According to GW (G0W0 from r2SCAN), SnLiNaF6 (space group #149) has a computed lowest direct bandgap of 9.986 eV. At the HSE06 level, ordered Mg0.5Zn0.5S0.25Se0.75 (space group #156) shows a computed lowest direct bandgap of 2.734 eV. According to TM, RbLiMgSe2 (space group I-4m2) has a computed lowest direct bandgap of 3.016 eV. According to r2SCANh, TiCdCu2S2Se2 (space group #42) has a computed lowest direct bandgap of 1.573 eV. At the HSE06 level, ordered ZnS0.5Te0.5 (space group #156) (under uniaxial strain of +3% in the [11-20] direction) shows a computed lowest direct bandgap of 1.226 eV, a strain energy Es of 4.732 meV/atom and a uniaxial tensile stress (negative in compression) of 2.040 GPa. At the r2SCAN+D3(BJ) level, ordered Hf0.5Zr0.5GeO4 (space group #119) (biaxially strained by +1.6% in the (100) plane, cell otherwise fixed) shows a computed lowest direct bandgap of 4.809 eV. According to r2SCAN, gallium sesquioxide (space group #58) has a computed lowest direct bandgap of 2.129 eV. As measured, Ga2O3 (β, C2/m) has a smallest direct gap of 4.9 eV (ARPES). At the PBEsol+D3 level, wurtzite aluminium arsenide (-3.6% strain along the [0001] axis, no transverse cell relaxation) shows a computed lowest direct bandgap of 1.372 eV. In the lab, unstrained AlAs (zincblende, F-43m) shows a smallest direct gap of 3.0 eV. At the HSE06 level, Cu2AuSbS4 (space group #121) (under uniaxial strain of -1% in the [001] direction) (remark: doubtful) shows a computed lowest direct bandgap of 0.525 eV. At the HSE06 level, Ga2AlP2Sb (space group I-4m2) (at 1.5 GPa) shows a computed lowest direct bandgap of 1.349 eV. According to HSE06, PbSnBa2O6 (space group #12) (+2% strain along the [100] axis, no transverse cell relaxation) has a computed lowest direct bandgap of 1.210 eV, a strain energy Es of 4.359 meV/atom and a uniaxial tensile stress (negative in compression) of 4.621 GPa. At the DD-RSH-CAM level, CdLiTeI (space group #160) (same cell size and shape as LiMgTeI) shows a computed lowest direct bandgap of 2.864 eV. At the PBEsol level, Na6K3As2P (space group #71) (+1.5% (010) biaxial strain) shows a computed lowest direct bandgap of 0.561 eV. At the r2SCAN level, ordered Sc1.5In0.5YN3 (space group #156) shows a computed lowest direct bandgap of 1.425 eV. According to DD-PBE0, Mg2SrCs2S4 (space group #12) (+1.6% (001) biaxial strain) has a computed lowest direct bandgap of 4.599 eV. According to rMS-RPBEl, GaAgMgSe3 (space group #8) has a computed lowest direct bandgap of 0.646 eV.